- Au2MgSc3 (No. 123), neutral point defect Mg_Sc (14-fold site), 54-atom supercell, referenced to the pure elements: rMS-RPBEl (remark: doubtful: it includes the strain energy of another functional's geometry) E_form 0.3 eV
- Mg3Al13 (Amm2), neutral Al vacancy (site 7 of 7), 32-atom cell, Mg-rich: r²SCAN E_form 1.0 eV
- RuNi4Al5 (P4/m), neutral Al vacancy (8-fold site), 30-atom cell, from the pure elements: TM (remark: doubtful: it includes the strain energy of another functional's geometry) E_form 3.0 eV
- CHf5N4 (No. 139), neutral point defect V_Hf (next to 1 C and 5 N), 50-atom supercell, referenced to the pure elements: HSE (remark: doubtful: it includes the strain energy of another functional's geometry) E_form 2.7 eV
- Au2Pd3Pt (No. 123), neutral point defect Pd_Au, 24-atom supercell, referenced to the pure elements: HSE (remark: doubtful: it includes the strain energy of another functional's geometry) E_form 0.1 eV
- SrLa2Ag2Al7 (C2/m), neutral H interstitial, 36-atom cell, from the pure elements: r²SCAN E_form 0.1 eV
- BaMnO8S2 (No. 150), neutral point defect Li_i, 36-atom supercell, referenced to the pure elements: GGA-PBEsol E_form 0.2 eV
- Ge4SSeTe2 (No. 160), neutral point defect V_Se, 32-atom supercell, referenced to the pure elements: HSE (remark: doubtful: it includes the strain energy of another functional's geometry) E_form 1.5 eV
- CGa2Ti6 (No. 189), neutral point defect C_Ga, 27-atom supercell, referenced to the pure elements: PET-OMat-S (machine-learned potential) E_form 1.1 eV
- TiTe (I41md), neutral Te vacancy, 36-atom cell, Ti-rich: HSE (remark: doubtful: it includes the strain energy of another functional's geometry) E_form 2.7 eV
- Ge2Hf2Ta (No. 127), neutral point defect V_Ta, 30-atom supercell, referenced to the pure elements: r²SCAN E_form 2.6 eV
- Pt5Pd2Zn (C2/m), neutral Zn vacancy, 32-atom cell, from the pure elements: r²SCAN+SOC (remark: doubtful: it includes the strain energy of another functional's geometry) E_form 2.1 eV
- HfNi5Sc4 (No. 123), neutral point defect V_Hf, 40-atom supercell, referenced to the pure elements: SevenNet-l3i5 (machine-learned potential) E_form 2.2 eV
- GaOZr3 (No. 63), neutral point defect V_O, 30-atom supercell, referenced to the pure elements: MS-PBEl (remark: doubtful: it includes the strain energy of another functional's geometry) E_form 5.6 eV
- MoPt12In3 (P4/mmm), neutral Pt vacancy (site 2 of 5), 32-atom cell, from the pure elements: r²SCAN+SOC E_form 1.3 eV
- BiPdSe (No. 156), neutral point defect V_Se, 27-atom supercell, referenced to the pure elements: r²SCAN E_form 1.4 eV